Calculations on ZnMn₃O₁₀ (P1̄) with r²SCAN+U+rVV10 shifted to the HSE06 gap yield a refractive index at long wavelengths of 2.05, an electronic permittivity of 4.19, a refractive index at 589 nm of 2.13, a birefringence at long wavelengths of 0.343, a birefringence at 589 nm of 0.385 and a Abbe number of 17.
Calculations on titanium(II) sulfide (I4₁md) with DFT-r2SCAN yield a mean Bader charge (Ti) of 1.37 e and a mean Bader charge (S) of -1.37 e.
With r²SCAN+rVV10, we obtain for CaY₆Se₈ (Fm3̄m) a unscreened plasma energy of free electrons of 4.48 eV, a lowest plasmon of 1.95 eV, a width of clear window above plasmon of 0.00 eV, a sunlight absorbed by an opaque piece of 54 %, a daylight through a 10 nm film of 88 % and a mean interband ε2 from 800 to 2500 nm of 2.2.
With r²SCAN+U, we obtain for Ca2ScWO6 (P21/c) a Curie Weiss temperature of 13 K.